compound	space group	functional	absorption cross section per unit volume of a small sphere in water from 400 to 700 nm [μm²/μm³]	absorption cross section per unit volume of a small sphere in water from 700 to 1350 nm [μm²/μm³]
Mg₃Ni₂In	Fd3̄m, No. 227	DFT (r2SCAN)	14	4.1
ScMgNiPt	F4̄3m, No. 216	DFT (r2SCAN)	27	5.3